DFT results

formula	case	theory	remark	reaction energy for chemisorption from the gas, with reaction at the surface (negative = exothermic) [eV]
CO on Si(100)-(2×1) where every dimer carries one NH2 on one atom and one H on the other, the NH2 always on the same side of the row	coverage 0.85 per nm², reacted: CH2NO (with NH2 from the surface, on Si)	ωB97M-V//r²SCAN+rVV10	not checked against measurements; other products may be lower	-0.41